Simulation summary

gaseous WCl5(SMe2) by PBE0-D3(BJ) -> shortest W-Cl distance, centre to ligand 2.263 Å, r_max(W–Cl), central atom to ligand 2.324 Å, d(W-S), centre to ligand 2.607 Å, intrinsic atomic orbital charge on the central W 1.20 e, q(W) of the central atom from Bader analysis 2.31 e
gaseous WCl5(NHMe2) by PBE0-D3(BJ) -> shortest W-Cl distance, centre to ligand 2.253 Å, r_max(W–Cl), central atom to ligand 2.329 Å, d(W-N), centre to ligand 2.310 Å, intrinsic atomic orbital charge on the central W 1.28 e, q(W) of the central atom from Bader analysis 2.38 e
gaseous WCl5(NHtBu) by PBE0-D3(BJ) -> shortest W-Cl distance, centre to ligand 2.278 Å, r_max(W–Cl), central atom to ligand 2.309 Å, d(W-N), centre to ligand 1.925 Å, intrinsic atomic orbital charge on the central W 1.41 e, q(W) of the central atom from Bader analysis 2.64 e
gaseous WCl5(PH3) by PBE0-D3(BJ) -> shortest W-Cl distance, centre to ligand 2.267 Å, r_max(W–Cl), central atom to ligand 2.321 Å, d(W-P), centre to ligand 2.565 Å, intrinsic atomic orbital charge on the central W 1.17 e, q(W) of the central atom from Bader analysis 2.28 e
gaseous WCl5(NHMe2)⁺, singlet, cation of: pentachloro(dimethylamine)tungsten by ωB97X-D3(BJ) -> shortest center-to-ligand W-Cl distance 2.196 Å, longest W–Cl distance from the central atom to a ligand 2.258 Å, d(W–N) 2.317 Å, θ_min(Cl–W–Cl) 89 degrees, widest angle at tungsten between two W–Cl bonds 167 degrees, min ∠Cl-W-N 80 degrees
gaseous WCl2(OH)4 by PBE0-D3(BJ) -> shortest W-Cl distance, centre to ligand 2.369 Å, r_max(W–Cl), central atom to ligand 2.403 Å, shortest W-O distance, centre to ligand 1.849 Å, r_max(W–O), central atom to ligand 1.869 Å, intrinsic atomic orbital charge on the central W 1.92 e, q(W) of the central atom from Bader analysis 3.10 e
gaseous WCl3⁺, triplet, cation of: tungsten trichloride by ωB97X-D3(BJ) (remark: a ground state's spin is unsure) -> shortest center-to-ligand W-Cl distance 2.167 Å, longest W–Cl distance from the central atom to a ligand 2.187 Å, θ_min(Cl–W–Cl) 114 degrees, widest angle at tungsten between two W–Cl bonds 131 degrees
gaseous WCl5(SH), name: pentachloro(sulfanyl)tungsten by ωB97X-D3(BJ) -> shortest center-to-ligand W-Cl distance 2.266 Å, longest W–Cl distance from the central atom to a ligand 2.302 Å, d(W–S) 2.342 Å, θ_min(Cl–W–Cl) 85 degrees, widest angle at tungsten between two W–Cl bonds 168 degrees, min ∠Cl-W-S 78 degrees